compound  symmetry  theory  remark  mean altermagnetic spin-splitting energy calculated with the HSE06 hybrid functional [eV]
Li3Ni2TaO6  Fddd, #70  a study of an altermagnet's splitting in HSE06 (with r2SCAN+U's k-mesh correction)  from a coarse k-mesh  0.038
Ba2NiTeO6  R-3m  a test of r2SCAN+U's magnetic order (no splitting calculated)  -  0.000
Fe2HF7  I4_1md, #109  a study of an altermagnet's splitting in HSE06 (with r2SCAN+U's k-mesh correction)  -  0.041
CoVO(PO4)  C2/c, #15  a test of r2SCAN+rVV10's magnetic order (no splitting calculated)  -  0.000
Fe2O(PO4)  I4_1md, #109  a study of an altermagnet's splitting in HSE06 (with r2SCAN+U's k-mesh correction)  from a coarse k-mesh  0.296
MgFe3O2(PO4)2  P2_1/m, #11  a test of r2SCAN+U's magnetic order (no splitting calculated)  -  0.000
Ti2Br3F3  Amm2, #38  a test of r2SCAN+rVV10's magnetic order (no splitting calculated)  -  0.000
chromium tetrafluoride (CrF4)  I4_1md, #109  a study of an altermagnet's splitting in HSE06 (with r2SCAN+U's k-mesh correction)  from a coarse k-mesh  0.025
iron antimonate (FeSbO4)  P2/c, #13  a test of r2SCAN+U's magnetic order (no splitting calculated)  -  0.000
SrReF6  Fm-3m, #225  a test of r2SCAN's magnetic order (no splitting calculated)  -  0.000
ferric titanate (Fe2TiO5)  C2/c, #15  a test of r2SCAN+U's magnetic order (no splitting calculated)  -  0.000
manganese germanium diphosphide chalcopyrite  -  a study of an altermagnet's splitting in HSE06 (with r2SCAN's k-mesh correction)  -  0.048
cubic cobalt(II) oxide  Fm-3m, #225  a test of r2SCAN+U's magnetic order (no splitting calculated)  -  0.000
Mn2CrBrCl5  P1, #1  a test of r2SCAN+U+rVV10's magnetic order (no splitting calculated)  -  0.000
CaCrO3  Pnma  a test of r2SCAN's magnetic order (no splitting calculated)  -  0.000
NaCaNi2F7  Imma, #74  a study of an altermagnet's splitting in HSE06 (with r2SCAN+U's k-mesh correction)  from a coarse k-mesh  0.035